| Crystal | Symmetry | System | Functional | Result |
|---|---|---|---|---|
| rhombohedral Sb2Se3 | R-3m | holes | HSE06+SOC | thermoelectric power (TEP) at 900 K with doping of 1e+18 per cubic centimetre 36 μV K⁻¹; thermoelectric power (TEP) at 900 K with doping of 1e+21 per cubic centimetre 108 μV K⁻¹ |
| LaPtAuSi2 | P4/nmm | - | r2SCAN meta-GGA | V<sub>zz</sub>(Pt) -2.51 ×10²¹ V/m²; electric field gradient asymmetry η at the platinum nucleus 0.00 |